Calculated properties

Task: estimate the r2SCAN on HSE06 geometries result for F_O in alpha-Al2O3 (charge 0, spin 1/2, about C2 symmetry, nucleus: Al with 1 F at 1.78 Å and 5 O at 1.85 to 1.97 Å, 2.96 Å from the atom with the most spin, mean of 2 alike) (remark: this charge is never the stable one; the isotropic part lacks core polarization).
Answer: isotropic ²⁷Al hyperfine coupling a 23.7 MHz and axial ²⁷Al hyperfine coupling b (A∥ = a + 2b) 1.49 MHz